Calculations on Ag2CaSe2 (No. 164) with PBEsol yield an effective mass of electrons of 0.08 m_0.
With PBEsol, we obtain for CoCu10Ru (No. 8) a formation energy per atom of 0.13 eV per atom.
Calculations on the (11-20) surface of LiBaBi (P63/mmc) (9.9 Å film) with HSE06 yield a valence band maximum below the vacuum level of 3.36 eV.
Calculations on a Ga8Ni6Zn(0001) slab (No. 148) (slab thickness = 9.7 Å) with r2SCAN yield a work function φ of 4.54 eV.
Calculations on the neutral Te vacancy (V_Te) in HgSe3TeZn3 (No. 156) (supercell size: 32 atoms, reference: pure elements) with HSE06 (remark: doubtful: it includes the strain energy of another functional's geometry) yield a defect formation energy of 0.32 eV.
Calculations on a neutral Mn vacancy (site 4 of 5) in TiMn3 (P3m1) (36-atom cell, Mn-rich) with PBEsol yield a defect formation energy of 2.37 eV.
Calculations on a Mn substitutional on Nb (Mn_Nb) in Nb3Rh (No. 223) (1 in every 24 substituted) with r2SCAN yield a near-Fermi-level density of states (DOS, window half-width ≈ 0.4 eV) of 0.798 states/eV per atom, a spin polarisation in the vicinity of the Fermi level of 2.69 % and a maximum spin magnetic moment on a single atom of 3.430 Bohr magnetons.
With LDA, we obtain for HfMo3Si8Ti4 (No. 25) a near-Fermi-level density of states (DOS, window half-width ≈ 0.4 eV) of 0.574 states/eV per atom.
With PBEsol, we obtain for a GeIrMnTi(110) slab (No. 216) (slab thickness = 8.4 Å) a maximum spin magnetic moment on a single atom of 2.802 Bohr magnetons.
Calculations on a theta-Al2O3(100) slab (slab thickness = 5.7 Å) with HSE06@PBE yield a theoretical smallest valence-to-conduction band gap at the same k-point of 6.221 eV. In experiments on bulk Al2O3 (α, R-3c), the band gap is 8.8 eV (direct).
With r²SCAN+D3(BJ), we obtain for a Hg substitutional on Cd (Hg_Cd) in Br6Cd2Sn (No. 12) (1 in every 8 substituted) an a-axis length of 17.22 Å, a length of lattice vector b of 4.083 Å, a c of 8.027 Å, an average distance from the impurity site to the 6 nearest atoms of 2.838 Å and a volume change per atom of 0.171 %.
Calculations on a neutral Sc antisite on the Sb site (Sc_Sb) (site 1 of 3) in Sb3Sc4Se (No. 25) (32 atoms/cell) with r²SCAN+SOC yield a near-Fermi-level density of states (DOS, window half-width ≈ 0.4 eV) of 0.604 states/eV per atom.
With WC, we obtain for a neutral Ru antisite on the Ta site (Ru_Ta) in FeRu2Ta (No. 225) (32 atoms/cell) a near-Fermi-level density of states (DOS, window half-width ≈ 0.4 eV) of 0.869 states/eV per atom, a spin polarisation in the vicinity of the Fermi level of -19.89 %, a net spin magnetisation per cell of 34.68 Bohr magnetons and a maximum spin magnetic moment on a single atom of 3.166 Bohr magnetons.
With PBEsol, we obtain for an IrRh2Zn3Zr3(10-10) slab (No. 189) (slab thickness = 6.3 Å) a work function φ of 3.91 eV.
With LDA, we obtain for a beta-MoO4Zn(110) slab (slab thickness = 3.6 Å) an electron affinity of 4.74 eV.
With r2SCAN, we obtain for a Cl substitutional on S (Cl_S) (next to 6 Ca) in Ca2MgS3 (No. 164) (1 in every 12 substituted) an a-axis length of 3.902 Å, a c of 9.590 Å, an average distance from the impurity site to the 6 nearest atoms of 2.880 Å and a volume change per atom of -0.550 %.